Crystal  Symmetry  Theory  Volume [Å³ per atom]
Na2LiAgAu2C6  C2  HSE06  20.2